{"formula": "adsorbed HF on bare Al(111)", "case": "adsorbed without dissociation, 0.91/nm²", "xc": "r²SCAN+rVV10", "closest nonbonded contact between adsorbate H and surface Al [Å]": 2.87, "largest F-H bond length change upon adsorption [Å]": 0.013}